Simulation summary

With LC-ωPBE, we obtain for a Ga dangling bond back-bonded to three N atoms near the Al2SiO5/GaN(0001) interface (0.9 Å into the GaN from interface 1, the Ga face, (0001), of GaN against Al2SiO5, total charge 0, reaction: among the atoms of Ga• + H2, a step that breaks H-H and forms Ga-H) (remark: one path at one site in one model; a more direct path may be much lower; not checked against measurements) a TS energy referenced to the separated reactants, neutral dangling bond and gas-phase H2 of 1.61 eV.